Simulation summary

formula	space group	system	functional	remark	result
Ag3In3SnSb	Pmm2	+2.4% uniaxial strain along [010], other dimensions held	DFT-PBEsol	doubtful	strain energy 3.936 meV/atom
ordered W0.125Mo0.875N	P-6m2	-3% uniaxial strain along [1-100]	MACE-MPA-0 (machine-learned potential)	-	strain energy 15.78 meV/atom; longitudinal stress in uniaxial tension (+) or compression (−) -17.12 GPa